First-principles data

| Formula | Space group | Theory | Result |
|---|---|---|---|
| Th2CAs | No. 194 | r²SCAN+rVV10 | magnetization M 0.00 μB per atom |
| Al4HfCSe6 | No. 216 | r2SCAN | crystal density 4.32 g cm⁻³; signed distance to the hull of all other phases (positive above) 95 meV atom⁻¹; cohesive energy per atom 4.55 eV/atom |